Computed values

Zn2Cu2Mg3P4(10-10) in P-3m1, half a plane of Mg termination above CuZnP2 | r²SCAN | surface energy: 0.8 J/m²
PtSe(0001) in R-3m, Se termination above Pt | r²SCAN+rVV10 | surface energy: 0.3 J/m²
ScAuBaTe3(001) in P2_1/m, Te termination above Te and Sc | r²SCAN+rVV10 | surface energy: 0.4 J/m²
Zn3V4P6O24(001) in P-1, O termination above V, O and P | r²SCAN+U | surface energy: 0.8 J/m²
Cs3InP2 in P-1, (110) surface, ending in Cs over Cs and 2 Cs | r²SCAN+rVV10 | surface energy: 0.3 J/m²
CeTeCl(101) in Pnma, CeTe termination above Te | r²SCAN+rVV10 | surface energy: 0.7 J/m²
GaRuF6 in R-3, (01-12) surface, ending in F over 2 F | r²SCAN | surface energy: 0.7 J/m²
BiNbTi2(100) in P4/mmm, half a plane of Ti termination above NbBi | r²SCAN | surface energy: 1.8 J/m²